Computed values

Formula	Symmetry	Case	Theory	Remark	Energy of cleavage [J/m^2]
3R-MoS2	R3m	sheet, 5 layers	PET-MAD-S 1.6+D3(BJ) (machine-learned potential)	-	0.49
Sn₂S₃Se	Cm	free-standing 2D crystal, 4L	PBE+D3(BJ)	doubtful: the cell may not be fully relaxed	0.35
CdZnCl4	P2/m	sheet, 1 layer	PET-OMat-S+D3(BJ) (machine-learned potential)	-	0.20
1T-HfSe2	P-3m1	sheet, 2 layers	PBE+D3(BJ)	-	0.45